{"formula": "MgZnO2 (Pmc21) with H on 6.25% of the O sites (2.6×10²¹ cm⁻³)", "case": "ordered alloy, periodic array of neutral dopants, site beside 2 Mg and 2 Zn, at the undoped r2SCAN lattice, site symmetry m", "xc": "DFT (r2SCAN)", "remark": "the same calculation in HSE06 missed its lab check; another form is close in energy, and other methods may prefer it", "relative shift in the optical (conductivity) effective mass caused by the spin–orbit interaction (undoped host, rigid-band model, matched electron concentration) [%]": 0.0}
{"formula": "MoS2 (2H polytype, P63/mmc) containing 5.8×10²⁰ Re atoms per cm³ on 3.12% of its Mo lattice sites", "case": "bulk layered crystal, periodic array of neutral dopants, at the undoped r2SCAN+rVV10 lattice", "xc": "r²SCAN on r²SCAN+rVV10 geometries", "remark": "the same calculation in HSE06 missed its lab check", "relative shift in the optical (conductivity) effective mass caused by the spin–orbit interaction (undoped host, rigid-band model, matched electron concentration) [%]": 0.0}